Simulation summary

According to ωB97M-V//PBE0-D3(BJ), the gas-phase reaction ZnH(NMe2) → Zn + HNMe2 (remark: not checked against measurements) has a ΔrH(298 K) of -6.8 kJ mol⁻¹, a Gibbs free energy of reaction at 298 K and 1 bar of -39 kJ mol⁻¹, a Gibbs free energy of reaction at 500 K and 1 bar of -62 kJ mol⁻¹ and a Gibbs free energy of reaction at 700 K and 1 bar of -83 kJ mol⁻¹.
According to ωB97M-V//ωB97X-D3(BJ), the abstraction reaction Cu(dmap)2(g) + H(g) → Cu(CH₃N(CH₂)CH₂CH(CH₃)O)(dmap)(g) + H₂(g) (dmap: 1-dimethylamino-2-propoxide) (remark: this method missed its lab check on transition metals' reaction enthalpies) has a reaction enthalpy ΔH_r (298 K) of -97.8 kJ mol⁻¹, a ΔG of reaction at 100 °C and 1 bar of -103.1 kJ mol⁻¹, a ΔG of reaction at 200 °C and 1 bar of -104.4 kJ mol⁻¹, a ΔG of reaction at 300 °C and 1 bar of -105.7 kJ mol⁻¹ and a ΔG of reaction at 400 °C and 1 bar of -107.0 kJ mol⁻¹.
At the r²SCAN-D4//ωB97X-D3(BJ) level, the gas-phase oxidative addition RhCp(CO) + SiH2Cl2 → Rh(SiH2Cl)CpCl(CO) (remark: the same calculation in ωB97M-V missed its lab check on transition metals' reaction enthalpies) shows a reaction enthalpy ΔH_r (298 K) of -160.8 kJ mol⁻¹.
According to PBE0-D3(BJ)//ωB97X-D3(BJ), the gas-phase reaction In(CH₃)₃ + HCl → In(CH₃)₂Cl + CH₄ has a reaction enthalpy ΔH_r (298 K) of -164.9 kJ mol⁻¹.
According to PBE0-D3(BJ), the gas-phase reaction IrI3 → IrI2 + I (remark: not checked against measurements; a ground state's spin is unsure; spin-orbit coupling is treated only roughly) has a heat of reaction, ΔH, at 298 K of 170.3 kJ mol⁻¹ and a Δ_rS(298 K, 1 bar) of 105 J/(mol K).
At the PBE0-D3(BJ)//ωB97X-D3(BJ) level, the vapor-phase conversion of InF₃ and Al(CH₃)₂Cl into InClF₂ and Al(CH₃)₂F by exchange of ligands (remark: not checked against measurements) shows a reaction enthalpy ΔH_r (298 K) of -82.7 kJ mol⁻¹.
According to r²SCAN-D4//ωB97X-D3(BJ), the gas-phase reaction MoO₂I₂ + N₂H₄ → MoO₂(NH₂NH)I + HI (remark: the same calculation in ωB97M-V missed its lab check on transition metals' reaction enthalpies) has a reaction enthalpy ΔH_r (298 K) of 14.5 kJ mol⁻¹.
At the PBE0-D3(BJ)//ωB97X-D3(BJ) level, the gas-phase reaction Hf(CH3)2Cp2 + cyclo[OSiH2OSiH2OSiH2] → Hf(OSiH2OSiH2OSiH2(cyclo[CHCHCHCHCH]))(CH3)2Cp (second reactant: a molecular model of a siloxane ring of three Si; surface modeled: silica) (remark: not checked against measurements) shows a reaction enthalpy ΔH_r (298 K) of 38.5 kJ mol⁻¹.
According to r²SCAN-D4//PBE0-D3(BJ), the gas-phase reaction Al(CH3CH(CH2)CH3)2(Me-amd) → Al(CH3CH(CH2)CH2)(Me-amd) + CH3CH(CH3)CH3 (Me-amd: N,N'-dimethylacetamidinate) (remark: not checked against measurements) has a heat of reaction, ΔH, at 298 K of 91.4 kJ mol⁻¹.
According to CCSD(T)//PBE0-D3(BJ), the gas-phase reaction CO2 → CO + O (remark: not checked against measurements) has a heat of reaction, ΔH, at 298 K of 519.0 kJ mol⁻¹.
According to ωB97M-V//ωB97X-D3(BJ), the gas-phase oxidative-addition pathway from RhCl(PF₃)₂ + H₂ to RhH₂Cl(PF₃)₂ (remark: this method missed its lab check on transition metals' reaction enthalpies) has a reaction enthalpy ΔH_r (298 K) of -41.5 kJ mol⁻¹, a ΔG of reaction at 100 °C and 1 bar of 1.7 kJ mol⁻¹, a ΔG of reaction at 200 °C and 1 bar of 13.8 kJ mol⁻¹, a ΔG of reaction at 300 °C and 1 bar of 26.0 kJ mol⁻¹ and a ΔG of reaction at 400 °C and 1 bar of 38.2 kJ mol⁻¹.
At the ωB97M(2)//PBE0-D3(BJ) level, the gas-phase reaction ZnEt2 + NH3 → ZnEt(NH2) + C2H6 (remark: not checked against measurements) shows a ΔrH(298 K) of -49.7 kJ mol⁻¹.